Simulation summary

* B3 ZnO, +3% strain along the [111] axis, no transverse cell relaxation: RPBE E$_{strained}$ − E$_{unstrained}$ 8.034 meV/atom, σ (uniaxial, tension positive) 6.359 GPa
* Pb$_2$Sn$_2$S$_2$TeSe (Pmm2, orthorhombic), +2% isotropic strain within the (001) plane: PET-MAD-S 1.6 (machine-learned potential) E$_{strained}$ − E$_{unstrained}$ 5.266 meV/atom, average in-plane normal stress (+ tensile, − compressive) 1.374 GPa
* Cd4HgSe5 (I-4m2), +3% biaxial strain in the (100) plane, other dimensions held: r2SCAN E$_{strained}$ − E$_{unstrained}$ 16.59 meV/atom, average in-plane normal stress (+ tensile, − compressive) 3.055 GPa
* Si$_2$N$_2$O (Cmc2$_1$, orthorhombic), +2.4% isotropic strain within the (010) plane: PBEsol E$_{strained}$ − E$_{unstrained}$ 14.13 meV/atom, average in-plane normal stress (+ tensile, − compressive) 8.077 GPa